{"compound": "InGaZnO₄ in the amorphous phase", "system": "O atom (bonded to 1 In, 1 Ga and 1 Zn; 3.17 Å from the defect) at an O vacancy (charge 0; the missing O was bonded to 1 In and 3 Zn; nearest metals In at 1.6 Å, Zn at 1.8 Å, Zn at 2.2 Å, Zn at 2.6 Å and In at 3.2 Å)", "method": "LAK on r2SCAN geometries", "remark": "such values missed their lab check; a learned potential made the glass", "quadrupole coupling C_Q of ¹⁷O [MHz]": 3.73}